Calculated properties

MACE-MPA-0 (machine-learned potential) gives Ba4BiAsSb2O12 (space group I4/mmm) (remark: doubtful: the cell and its end members may not have kept one structure) an energy of mixing from Ba2BiSbO6 and Ba2AsSbO6 in the P4/mmm structure of -23.44 meV/atom.